hexagonal ordered GaSe0.5S0.5 in P-6m2, As_Se defect, substitution level 1/8
functional: PBE+D3(BJ)
ΔE_sub: 1.68 eV

orthorhombic NiFe in Pmmn, (1 0 0)-oriented surface, slab thickness = 6.3 Å
functional: r²SCAN
total magnetic moment per atom: 1.85 μB/atom

cotunnite PbF2, (0 0 1)-oriented surface, slab thickness = 7.8 Å
functional: PBE
calculated minimum direct band gap: 4.550 eV
measured: bulk PbF2 (cubic, Fm-3m): band gap = 5.0 eV

trigonal Al3P2As in P3m1
functional: HSE06
calculated band-gap energy: 2.04 eV

monoclinic Ta2NbAl9 in C2/m, Va_Al (q = 0) defect (site 2 of 4), 24-atom host supercell
functional: LDA
average outward relaxation of the first-neighbor shell around the defect: -0.052 angstrom
max. displacement of host atoms: 0.134 angstrom

rhombohedral WO2 in R3m, freestanding sheet, 2 monolayers
functional: PBE+D3(BJ)
IP: 6.22 eV

Ta2W2Mo in Cm
functional: PET-OMat-S (machine-learned potential)
volume: 16.8 Å³ per atom

BiSbOS2, freestanding sheet
functional: PBEsol
mixing energy relative to isostructural Sb2OS2 and Bi2OS2 sheets: 2.711 meV per atom

orthorhombic Cd3SSeTe in Imm2, (0 1 0)-oriented surface, slab thickness = 8.9 Å
functional: revTPSS
remark: doubtful: it includes the strain energy of another functional's geometry
surface energy γ: 0.25 J/m2

orthorhombic ThGe2 in Cmcm
functional: PET-MAD-S 1.6 (machine-learned potential)
volume: 23.5 Å³ per atom

monoclinic ordered Ga0.5Al0.5N in Cm, (0 1 0)-oriented surface, slab thickness = 6.3 Å
functional: r²SCAN
IP: 6.11 eV

cubic ordered LiBr0.75Cl0.25 in Pm-3m, Te_Br defect, substitution level 1/12
functional: PBE
ΔE_sub: 3.15 eV